Simulation summary

| formula | system | functional | remark | result |
|---|---|---|---|---|
| (0001) face of beta-Si$_{3}$N$_{4}$ carrying 6.0 NH$_{2}$ sites and 6.0 NH sites per nm² | band of the symmetric N-H stretch of weakly hydrogen-bonded NH2 bonded to Hf and Si (one mode per cell) at the reacting site before the step N-Hf(NH2)(NEtMe)2* + NH3 → N-Hf(NH2)2(NEtMe)* + HNEtMe (earlier: Hf(NEtMe)4 binds at N-H and loses NEtMe as HNEtMe, then NH3 replaces the grafted group's NEtMe with NH2, releasing HNEtMe), 1.5 nm² cell | r2SCAN+rVV10 | - | mean internuclear distance r of the bonds taking part in the stretch 1.017 Å; interatomic force constant along the bond axis, from the Cartesian Hessian 40.0 eV/Å²; H···N hydrogen bond distance 2.58 Å |
| a-InGaZnO$_{4}$ terminated by OH at an areal density of 6.9 nm⁻² | band of the O-H stretch of OH bonded to two Zn (one mode per cell) at the reacting site before the step O-H* + TiCl4 → O-TiCl3* + HCl, 1.2 nm² cell | DFT (PBEsol) | one small patch, and a learned potential made the glass | mean internuclear distance r of the bonds taking part in the stretch 0.976 Å |
| clean Ru(0001) surface | band of the C-C stretch of CH bonded to two C and Ru (mixed with the bend of CH bonded to two C and Ru; the 2nd highest in wavenumber of 4 such; one mode per cell) at the reacting site after the step C5H5* → C5H4* + H* (earlier: Cp is adsorbed alone), 1.0 nm² cell | DFT (PBEsol) | the product may have lower forms | mean internuclear distance r of the bonds taking part in the stretch 1.483 Å |
| clean Mo(110) surface | band of the C-H stretch of CH bonded to two C and Mo (2 modes per cell) at the reacting site after the step C5H5* → C5H4* + H* (earlier: Cp is adsorbed alone), 1.1 nm² cell | rev-vdW-DF2 | the product may have lower forms | mean internuclear distance r of the bonds taking part in the stretch 1.091 Å |
| a-SiO$_{2}$ terminated by OH at an areal density of 4.1 nm⁻² | band of the Si-O stretch of OH bonded to Si (mixed with the motion of the slab's own bonds; 4 modes per cell) at the reacting site before the step O-H* + SiMe3(OMe) → O-SiMe2(OMe)* + CH4, 1.5 nm² cell | rev-vdW-DF2 | one small patch, and a learned potential made the glass | mean internuclear distance r of the bonds taking part in the stretch 1.631 Å |
| H/Si(001)-(2×1) (fully covered apart from the reacting sites) | band of the Ge-N stretch of NH2 bonded to Ge (mixed with the wag of NH2 bonded to Ge; one mode per cell) at the reacting site after the step NH3(g) → NH2* + H* (at the two atoms of one dimer (bare Ge and bare Ge)), 2.4 nm² cell | r2SCAN+rVV10 | the product may have lower forms | mean internuclear distance r of the bonds taking part in the stretch 1.862 Å; interatomic force constant along the bond axis, from the Cartesian Hessian 16.0 eV/Å²; weight of the assigned motion in the band 64 % |
| hydroxylated monoclinic HfO$_{2}$($\bar{1}$11) slab carrying 2.3 bridging and 2.3 terminal OH groups per square nanometer | band of the O-H stretch of hydrogen-bonded OH bonded to two Hf (the 3rd highest in wavenumber of 3 such; one mode per cell) at the reacting site after the step O-H* + TaCl5 → O-TaCl4* + HCl, 1.3 nm² cell | r2SCAN+rVV10 | the product may have lower forms | mean internuclear distance r of the bonds taking part in the stretch 1.000 Å; interatomic force constant along the bond axis, from the Cartesian Hessian 32.9 eV/Å²; H···O hydrogen bond distance 1.71 Å |
| bare Al(111) | band of the antisymmetric Si-C stretch of CH3 bonded to Si (one mode per cell) at the reacting site after the step SiMe3* → SiMe2* + Me* (earlier: SiMe3(NMe2) dissociates at its bond to NMe2), 1.1 nm² cell | DFT (PBEsol) | the product may have lower forms | mean internuclear distance r of the bonds taking part in the stretch 1.921 Å |